First-principles data

crystal; space group; case; functional; remark; result
indium gallium zinc oxide; P2/m, #10; Fe on the Ga site, Ga and Zn ordered in rows, charge 0, spin 5/2, about Cs symmetry, nucleus: Zn with 4 O at 1.97 to 2.00 Å, 3.32 Å from the atom with the most spin, mean of 2 alike; DD-PBE0 on HSE06 geometries; the isotropic part lacks core polarization; "isotropic ⁶⁷Zn hyperfine coupling a 1.08 MHz; axial ⁶⁷Zn hyperfine coupling b (A∥ = a + 2b) 0.23 MHz"
amorphous SiO2 surface bearing 4.1 OH groups per nm²; -; WCl5 adsorbed, 1.45 nm² cell; r2SCAN+rVV10; "one patch of a glass that a learned potential made; the slab has a lower form"; "shortest distance from the molecule's W to the surface's O 2.20 Å; shortest distance from the molecule's Cl to the surface's H 2.15 Å; elongation of the molecule's most stretched W-Cl bond on adsorption 5 %; net Bader charge of the adsorbed molecule -0.04 e"